Calculated properties

| compound | space group | system | method | result |
|---|---|---|---|---|
| Ba4ErRu3O12 | Cm | (11-1) slab, BaO-terminated, with BaO3 beneath | DFT-r2SCAN | displacement of surface barium atoms away from the middle of the slab -0.19 Å; displacement of surface oxygen atoms away from the middle of the slab -0.17 Å |
| CuRhSnS4 | Imma | (011) slab, terminated by a half-occupied layer of Sn, with Cu beneath | DFT-r2SCAN | displacement of surface tin atoms away from the middle of the slab 0.18 Å |
| Ta4CoP | P4/mcc | (110) slab, terminated by a half-occupied layer of CoP, with Ta beneath | DFT-r2SCAN | displacement of surface cobalt atoms away from the middle of the slab -0.20 Å; displacement of surface phosphorus atoms away from the middle of the slab -0.17 Å |
| BaPd2Se4 | P21/m | (001) surface, ending in BaSe over Se | r²SCAN+rVV10 | displacement of surface selenium atoms away from the middle of the slab 0.08 Å; displacement of surface barium atoms away from the middle of the slab -0.36 Å |
| zinc-blende CdSe | F-43m | (100) slab, terminated by a half-occupied layer of Cd, with Se beneath | r²SCAN+rVV10 | displacement of surface cadmium atoms away from the middle of the slab -1.32 Å |
| cubic GeTe | - | (110) slab, terminated by a half-occupied layer of GeTe, with GeTe beneath | r²SCAN+rVV10 | displacement of surface germanium atoms away from the middle of the slab -0.32 Å; displacement of surface tellurium atoms away from the middle of the slab 0.04 Å |
| KCdCl3 | Pnma | (101) slab, Cl-terminated, with K beneath | r²SCAN+rVV10 | displacement of surface chlorine atoms away from the middle of the slab -0.05 Å |
| sulvanite Cu3NbS4 | - | (110) slab, terminated by a half-occupied layer of Cu2S2, with CuNbS2 beneath | DFT-r2SCAN | displacement of surface sulfur atoms away from the middle of the slab 0.00 Å; displacement of surface copper atoms away from the middle of the slab -0.40 Å |
| CuAuAl4 | P4/mmm | (100) slab, terminated by a half-occupied layer of CuAl2, with AuAl2 beneath | DFT-r2SCAN | displacement of surface copper atoms away from the middle of the slab -0.11 Å; displacement of surface aluminum atoms away from the middle of the slab -0.15 Å |
| NaCl-type ZrAs | - | (111) slab, terminated by a half-occupied layer of Zr, with As beneath | DFT-r2SCAN | displacement of surface zirconium atoms away from the middle of the slab -0.50 Å |
| ordered Sb2Se1.5S1.5 | Pmc2_1 | (010) slab, S-terminated, with Sb, S, Se and Sb beneath | r²SCAN+rVV10 | displacement of surface sulfur atoms away from the middle of the slab 0.07 Å |
| SrCu2(BO3)2 | I4/mcm | (001) surface, ending in half a plane of Sr over Cu2B2O6 | DFT-r2SCAN | displacement of surface strontium atoms away from the middle of the slab -0.22 Å |